Simulation summary

hybrid DFT (HSE06) predicts that the (111) surface of ZrRb2Br6 (space group Fm-3m, cubic) (d_slab = 6.1 Å) has a mean distance to the nearest neighbour of 2.838 Å, a distance between the film's outermost nuclei of 3.044 Å and a shortest distance between two atoms of 2.631 Å.
AM05 predicts that copper replacing indium (CuIn) in corundum-type In2O3 (space group R-3c, rhombohedral) (site fraction 1/12) has a net spin moment of the cell of 2 μB and a largest spin moment on one atom of 0.825 μB.